Simulation summary

Crystal, Symmetry, Case, Functional, Remark, Result
chlorargyrite (AgCl), -, +3% isotropic strain within the (110) plane, GFN1-xTB (tight binding), -, energy difference ΔE with respect to the unstrained lattice 5.546 meV/atom; average in-plane stress (tensile positive) 1.339 GPa
tetragonal WTa4C5, #87, "ε_[001] = +4.5%, uniaxial", DFT (PBE), doubtful, energy difference ΔE with respect to the unstrained lattice 34.79 meV/atom
trigonal AlGaAs2, #156, "(0001)-plane biaxial strain: -2.4%, cell clamped out of plane", PET-OMat-S (machine-learned potential), -, energy difference ΔE with respect to the unstrained lattice 14.48 meV/atom; average in-plane stress (tensile positive) -4.328 GPa
rhombohedral TlRbYb2S2Se2, #160, -2.4% isotropic strain within the (0001) plane, PET-OMat-S (machine-learned potential), -, energy difference ΔE with respect to the unstrained lattice 9.086 meV/atom; average in-plane stress (tensile positive) -2.226 GPa
trigonal CuCrSeTe, #156, "ε_[0001] = +0.8%, uniaxial", MACE-MPA-0 (machine-learned potential), -, energy difference ΔE with respect to the unstrained lattice 0.168 meV/atom; axial stress under uniaxial loading (tensile positive) 0.344 GPa
zinc-blende GeC, F-43m, -2% biaxial strain in the (001) plane, MACE-MPA-0 (machine-learned potential), -, energy difference ΔE with respect to the unstrained lattice 9.147 meV/atom; average in-plane stress (tensile positive) -6.018 GPa
defect chalcopyrite CdAl2Se4, I-4, +2.4% biaxial strain in the (001) plane, DFT (PBEsol), -, energy difference ΔE with respect to the unstrained lattice 3.294 meV/atom; average in-plane stress (tensile positive) 0.889 GPa
tetragonal ZrHfSi2O8, #119, "ε_[100] = +2.4%, uniaxial", PET-MAD-S 1.6 (machine-learned potential), -, energy difference ΔE with respect to the unstrained lattice 6.783 meV/atom; axial stress under uniaxial loading (tensile positive) 8.034 GPa
Ag3In3SnSb, Pmm2, +1.2% uniaxial strain along [010], MACE-MPA-0 (machine-learned potential), doubtful: it relaxed to a cell whose proportions differ from the given one's by over 8%, energy difference ΔE with respect to the unstrained lattice 0.194 meV/atom; axial stress under uniaxial loading (tensile positive) 0.202 GPa
rhombohedral Al2PAs, #160, +0.5% isotropic strain within the (0001) plane, SevenNet-l3i5 (machine-learned potential), -, energy difference ΔE with respect to the unstrained lattice 0.534 meV/atom; average in-plane stress (tensile positive) 0.796 GPa
monoclinic Na2CO3, -, +1.2% isotropic strain within the (001) plane, DFT (LDA), -, energy difference ΔE with respect to the unstrained lattice 1.297 meV/atom; average in-plane stress (tensile positive) 1.609 GPa
orthorhombic WTiO5, #31, -1% isotropic strain within the (010) plane, PET-OMat-S (machine-learned potential), -, energy difference ΔE with respect to the unstrained lattice 3.328 meV/atom; average in-plane stress (tensile positive) -3.929 GPa
orthorhombic FeLi3N2, #72, "ε_[010] = +1.2%, uniaxial", PET-OMat-S (machine-learned potential), -, energy difference ΔE with respect to the unstrained lattice 0.849 meV/atom; axial stress under uniaxial loading (tensile positive) 2.496 GPa
monoclinic NbTaSb2O10, #6, +1.5% isotropic strain within the (100) plane, DFT (PBEsol), doubtful, energy difference ΔE with respect to the unstrained lattice 7.347 meV/atom
orthorhombic GeSi11, #25, "ε_[010] = +2%, uniaxial", Tersoff (force field), -, energy difference ΔE with respect to the unstrained lattice 3.518 meV/atom; axial stress under uniaxial loading (tensile positive) 2.798 GPa
GeBiSbTe4, P2, -1.2% biaxial strain in the (001) plane, SevenNet-l3i5 (machine-learned potential), -, energy difference ΔE with respect to the unstrained lattice 1.006 meV/atom; average in-plane stress (tensile positive) -0.405 GPa
orthorhombic NiFe4, #69, -2% isotropic strain within the (001) plane, EAM (force field), -, energy difference ΔE with respect to the unstrained lattice 10.72 meV/atom; average in-plane stress (tensile positive) -7.558 GPa
rhombohedral Co8Ge5Si3, #146, under +2.25% shear between [0001] and [1-100], SevenNet-0 (machine-learned potential), -, energy difference ΔE with respect to the unstrained lattice 1.032 meV/atom; shearing stress 1.237 GPa
trigonal AlGaSb2, #156, "(11-20)-plane biaxial strain: -4.5%, cell clamped out of plane", DFT (PBE), -, energy difference ΔE with respect to the unstrained lattice 49.49 meV/atom; average in-plane stress (tensile positive) -6.308 GPa
hexagonal VNb4N5, #187, -2% isotropic strain within the (0001) plane, PET-OMat-S (machine-learned potential), -, energy difference ΔE with respect to the unstrained lattice 18.86 meV/atom; average in-plane stress (tensile positive) -14.74 GPa
wurtzite AlP, -, "(0001)-plane biaxial strain: +2%, cell clamped out of plane", revPBE+D3(BJ), -, energy difference ΔE with respect to the unstrained lattice 10.58 meV/atom; average in-plane stress (tensile positive) 4.154 GPa
trigonal MoHfN2, #164, +0.8% isotropic strain within the (10-10) plane, DFT (PBE), -, energy difference ΔE with respect to the unstrained lattice 2.811 meV/atom; average in-plane stress (tensile positive) 4.957 GPa
Ba2LaCu3O7, Pmmm, "+1.6% biaxial strain in the (001) plane, other dimensions held", DFT (PBEsol), -, energy difference ΔE with respect to the unstrained lattice 6.415 meV/atom; average in-plane stress (tensile positive) 4.917 GPa
orthorhombic AlGa2N3, #36, "(001)-plane biaxial strain: -2.4%, cell clamped out of plane", MACE-MPA-0 (machine-learned potential), -, energy difference ΔE with respect to the unstrained lattice 18.43 meV/atom; average in-plane stress (tensile positive) -11.56 GPa
rhombohedral Li5NCl2, #166, "ε = +1.5% along [1-100], all other strain components zero", DFT (r2SCAN), -, energy difference ΔE with respect to the unstrained lattice 0.815 meV/atom; axial stress under uniaxial loading (tensile positive) 1.254 GPa
monoclinic Sn2Ag3Au3, #6, under +4.5% shear between [001] and [010], PET-OMat-S (machine-learned potential), -, energy difference ΔE with respect to the unstrained lattice 0.658 meV/atom; shearing stress 0.329 GPa
GeSi3O8, P3, +0.8% uniaxial strain along [0001], rigid-ion Morse (force field), -, energy difference ΔE with respect to the unstrained lattice 0.641 meV/atom; axial stress under uniaxial loading (tensile positive) 1.442 GPa
rock-salt TiN, #225, "(001)-plane biaxial strain: +1.5%, cell clamped out of plane", GFN1-xTB (tight binding), -, energy difference ΔE with respect to the unstrained lattice 8.110 meV/atom; average in-plane stress (tensile positive) 7.393 GPa
trigonal MoWS3Se, #156, "ε = -3.6% along [0001], all other strain components zero", GFN1-xTB (tight binding), -, energy difference ΔE with respect to the unstrained lattice 7.492 meV/atom; axial stress under uniaxial loading (tensile positive) -4.198 GPa
tetragonal Ga4P3As, #115, -2.4% isotropic strain within the (001) plane, DFT (PBEsol), -, energy difference ΔE with respect to the unstrained lattice 10.51 meV/atom; average in-plane stress (tensile positive) -3.405 GPa
monoclinic BiSb3SeTe5, #8, -1% isotropic strain within the (001) plane, PET-MAD-S 1.6+D3(BJ) (machine-learned potential), -, energy difference ΔE with respect to the unstrained lattice 1.303 meV/atom; average in-plane stress (tensile positive) -0.663 GPa
hexagonal Cu5Ni4Co, #187, -1.5% isotropic strain within the (0001) plane, PET-MAD-S 1.6 (machine-learned potential), -, energy difference ΔE with respect to the unstrained lattice 6.592 meV/atom; average in-plane stress (tensile positive) -6.751 GPa